{"compound": "amorphous InGaZnO4 (cooled at 270 K/ps)", "system": "Ga atom (bonded to 5 O at 1.82 to 2.09 Å), defect-free, quenched sample 2", "method": "HSE06 on r2SCAN geometries", "remark": "such values missed their lab check; a learned potential made the glass", "quadrupole interaction constant C_Q of the ⁷¹Ga nucleus [MHz]": -11.2}
{"compound": "a-In–Ga–Zn–O with cation ratio In:Ga:Zn = 3:1:2", "system": "Ga atom (bonded to 4 O; 3.04 Å from the defect) at an O vacancy holding two H (charge +2; as one H on metal and a hydroxyl; the missing O was bonded to 2 In and 1 Ga; nearest metals Ga at 1.8 Å, In at 2.2 Å, In at 2.4 Å, Ga at 3.4 Å and Zn at 3.5 Å)", "method": "LAK on r2SCAN geometries", "remark": "such values missed their lab check; a learned potential made the glass", "quadrupole interaction constant C_Q of the ⁷¹Ga nucleus [MHz]": -17.2}
{"compound": "amorphous ternary oxide containing indium and gallium in a mole ratio of 1 to 5", "system": "Ga atom (bonded to 4 O; 2.65 Å from the defect) at an O vacancy holding one H (charge +1; as H on metal; the missing O was bonded to 3 Ga; nearest metals Ga at 2.0 Å, Ga at 2.2 Å, Ga at 2.7 Å, Ga at 3.0 Å and Ga at 3.3 Å)", "method": "HSE06 on r2SCAN geometries", "remark": "such values missed their lab check; a learned potential made the glass; includes a lasting rearrangement of the glass; the sign means little, as η is near 1", "quadrupole interaction constant C_Q of the ⁷¹Ga nucleus [MHz]": -14.8}
{"compound": "amorphous-phase Ga2O3", "system": "Ga atom (bonded to 4 O; 3.01 Å from the defect) at interstitial H (charge +1; as a hydroxyl; nearest metals Ga at 2.5 Å, Ga at 2.6 Å, Ga at 2.9 Å, Ga at 3.0 Å and Ga at 3.3 Å)", "method": "LAK on r2SCAN geometries", "remark": "such values missed their lab check; a learned potential made the glass", "quadrupole interaction constant C_Q of the ⁷¹Ga nucleus [MHz]": 11.0}
{"compound": "amorphous In-Ga-Zn oxide (In:Ga:Zn = 2:2:1)", "system": "Ga atom (bonded to 4 O at 1.83 to 1.86 Å), defect-free, quenched sample 2", "method": "r²SCAN", "remark": "such values missed their lab check; a learned potential made the glass; the sign means little, as η is near 1", "quadrupole interaction constant C_Q of the ⁷¹Ga nucleus [MHz]": 13.9, "electric field gradient asymmetry parameter": 0.91}
{"compound": "a-In–Ga–Zn–O with cation ratio In:Ga:Zn = 1:1:2", "system": "Ga atom (neighbours O at 1.85, 1.86 and 1.88 Å; H at 1.70 Å; nearest metal Ga at 3.14 Å; 1.7 Å from the defect) at an O vacancy holding one H (charge +1; as H on metal; the missing O was bonded to 2 Ga and 1 Zn; nearest metals Ga at 1.8 Å, Ga at 2.1 Å, Ga at 3.2 Å, Zn at 3.4 Å and Zn at 3.4 Å)", "method": "HSE06 on r2SCAN geometries", "remark": "such values missed their lab check; a learned potential made the glass; includes a lasting rearrangement of the glass", "quadrupole interaction constant C_Q of the ⁷¹Ga nucleus [MHz]": 17.2, "electric field gradient asymmetry parameter": 0.65}
{"compound": "amorphous ternary oxide containing indium and gallium in a mole ratio of 1 to 1", "system": "Ga atom (bonded to 5 O at 1.89 to 2.12 Å), sample 2, generated by quenching, no defect introduced", "method": "r²SCAN", "remark": "such values missed their lab check; a learned potential made the glass", "quadrupole interaction constant C_Q of the ⁷¹Ga nucleus [MHz]": -14.6, "electric field gradient asymmetry parameter": 0.73}
{"compound": "amorphous In-Ga-Zn oxide (In:Ga:Zn = 1:3:2)", "system": "Ga atom (bonded to 4 O; 3.98 Å from the defect) at an O vacancy holding one H (charge -1; as H on metal; the missing O was bonded to 1 In and 2 Ga; nearest metals Ga at 1.5 Å, Ga at 1.7 Å, In at 2.7 Å, Zn at 3.1 Å and In at 3.5 Å)", "method": "LAK on r2SCAN geometries", "remark": "such values missed their lab check; a learned potential made the glass; metals trap two of the electrons, and in HSE06 such forms are almost never as stable as charge +1", "quadrupole interaction constant C_Q of the ⁷¹Ga nucleus [MHz]": 9.5}
{"compound": "amorphous Ga-Zn oxide (Ga:Zn = 5:1)", "system": "Ga atom (bonded to 5 O; 2.50 Å from the defect) at interstitial H (charge -1; as a hydroxyl; nearest metals Ga at 2.5 Å, Ga at 2.6 Å, Ga at 2.6 Å, Ga at 2.7 Å and Ga at 2.8 Å)", "method": "HSE06 on r2SCAN geometries", "remark": "such values missed their lab check; a learned potential made the glass; metals trap two of the electrons, and in HSE06 such forms are almost never as stable as charge +1", "quadrupole interaction constant C_Q of the ⁷¹Ga nucleus [MHz]": 13.3}
{"compound": "a-In–Ga–Zn–O with cation ratio In:Ga:Zn = 2:1:1", "system": "Ga atom (bonded to 4 O; 3.97 Å from the defect) at an O vacancy holding one H (charge +1; as H on metal; the missing O was bonded to 2 In and 1 Ga; nearest metals In at 2.1 Å, In at 2.1 Å, Ga at 2.8 Å, Zn at 3.7 Å and Ga at 3.9 Å)", "method": "LAK on r2SCAN geometries", "remark": "such values missed their lab check; a learned potential made the glass; includes a lasting rearrangement of the glass", "quadrupole interaction constant C_Q of the ⁷¹Ga nucleus [MHz]": 26.1}
{"compound": "amorphous ternary oxide containing gallium and zinc in a mole ratio of 2 to 1", "system": "Ga atom (bonded to 4 O; 3.06 Å from the defect) (the lower in coupling of 2 such) at interstitial H (charge +1; as a hydroxyl; nearest metals Zn at 2.3 Å, Ga at 2.4 Å, Zn at 2.6 Å, Zn at 2.8 Å and Ga at 3.1 Å)", "method": "r²SCAN", "remark": "such values missed their lab check; a learned potential made the glass", "quadrupole interaction constant C_Q of the ⁷¹Ga nucleus [MHz]": 8.2, "electric field gradient asymmetry parameter": 0.89}
{"compound": "a-In–Ga–Zn–O with cation ratio In:Ga:Zn = 1:3:6", "system": "Ga atom (bonded to 4 O at 1.83 to 1.90 Å), sample 4, generated by quenching, no defect introduced", "method": "HSE06 on r2SCAN geometries", "remark": "such values missed their lab check; a learned potential made the glass", "quadrupole interaction constant C_Q of the ⁷¹Ga nucleus [MHz]": 18.3}